## Rb4MnPu3S8 (rubidium manganese plutonium sulfide) (space group R-3m)
r2SCAN+rVV10 results
volume: 27.0 Å³ per atom